First-principles data

According to ωB97M-V with measured sublimation enthalpies, the reaction Co(CH2CHCH2)(CO)3(g) + 1/2 CH3OH(g) → Co(s) + 3/2 CH2CCH2(g) + 3/2 CO2(g) + 1/2 HCHO(g) (remark: this method missed its lab check) has a reaction enthalpy at 298 K of 0.07 eV.
At the ωB97M-V with measured sublimation enthalpies level, the reaction WO2Cl2(g) + 2 NH3(g) → W(s) + N2(g) + 2 HCl(g) + 2 H2O(g) (remark: this method missed its lab check) shows a reaction enthalpy at 298 K of 0.93 eV.
According to CCSD(T) with measured sublimation enthalpies, the reaction Ir(C2H4)2Cp(g) + 5/6 chd(g) → Ir(s) + 25/18 C6H6(g) + 17/6 C2H4(g) (chd: 1,3-cyclohexadiene) has a reaction enthalpy at 298 K of -0.37 eV.
According to ωB97M(2) with measured sublimation enthalpies and rev-vdW-DF2's formation energy of the solid, the reaction Sc(N(CH3)2)3(g) + SiH4(g) → ScSi(s) + CH3NCH2(g) + 2 HCN(g) + 7/2 H2(g) + 2 CH4(g) (remark: the same calculation in ωB97M-V missed its lab check) has a reaction enthalpy at 298 K of 1.62 eV.
At the ωB97M-V with measured sublimation enthalpies level, the reaction Cu(hfac)2(g) + 16/3 NH3(g) → Cu(s) + 3 C2H2(g) + 4 CO(g) + 8/3 N2(g) + 12 HF(g) (hfac: hexafluoroacetylacetonate) (remark: this method missed its lab check) shows a reaction enthalpy at 298 K of 5.29 eV.
According to CCSD(T) with measured sublimation enthalpies, the reaction Rh(MeCp)(chd)(g) + 12 HCOOH(g) → Rh(s) + C6H6(g) + 18 CO(g) + 21/2 H2(g) + 6 H2O(g) (chd: 1,3-cyclohexadiene) has a reaction enthalpy at 298 K of 9.66 eV.
At the ωB97M-V with measured sublimation enthalpies and rev-vdW-DF2's formation energy of the solid level, the gas–solid reaction RuF₅(g) + 4/3 Al(CH₃)₃(g) → RuAl(s) + 1/3 AlF₃(g) + 4 CH₃F(g), written per RuF₅ molecule (remark: this method missed its lab check) shows a reaction enthalpy at 298 K of -6.09 eV.
According to ωB97M-V with measured sublimation enthalpies and rev-vdW-DF2's formation energy of the solid, the reaction TiF4(g) + 4 SiCl4(g) + 8 H2(g) → TiSi2(s) + 2 SiF2(g) + 16 HCl(g) (remark: this method missed its lab check) has a reaction enthalpy at 298 K of 13.31 eV.
At the ωB97M(2) with measured sublimation enthalpies level, the reaction Pt(CH3)3Cp(g) + 16 N2O(g) → Pt(s) + 8 CO2(g) + 7 H2(g) + 16 N2(g) (remark: the same calculation in ωB97M-V missed its lab check) shows a reaction enthalpy at 298 K of -48.37 eV.
At the ωB97M(2) with measured sublimation enthalpies and rev-vdW-DF2's formation energy of the solid level, the reaction MoH2Cp2(g) + 2 SiHCl3(g) + 3 H2(g) → MoSi2(s) + CpH(g) + 3/2 C2H4(g) + C2H2(g) + 6 HCl(g) (remark: the same calculation in ωB97M-V missed its lab check) shows a reaction enthalpy at 298 K of 5.11 eV.